{"compound": "TiCr2O6", "space_group": "No. 136", "method": "DFT (PBE)", "calculated VBM–CBM gap [eV]": 0.00}
{"compound": "NH4PCl4", "space_group": "No. 4", "method": "r²SCAN+D4", "calculated VBM–CBM gap [eV]": 4.31}
{"compound": "PbTl6I10", "space_group": "No. 163", "method": "hybrid DFT (HSE06)", "calculated VBM–CBM gap [eV]": 1.65}
{"compound": "AuKF6", "space_group": "No. 148", "method": "hybrid DFT (HSE06)", "calculated VBM–CBM gap [eV]": 4.43}
{"compound": "LaTl2F5", "space_group": "No. 15", "method": "DFT (PBE)", "calculated VBM–CBM gap [eV]": 3.44}
{"compound": "C5H5NBrCl", "space_group": "No. 11", "method": "r²SCAN+rVV10", "calculated VBM–CBM gap [eV]": 3.22}
{"compound": "BeClF", "space_group": "No. 14", "method": "r²SCANh", "calculated VBM–CBM gap [eV]": 7.99}
{"compound": "Li3SbS4", "space_group": "No. 50", "method": "r²SCAN+rVV10", "calculated VBM–CBM gap [eV]": 1.48}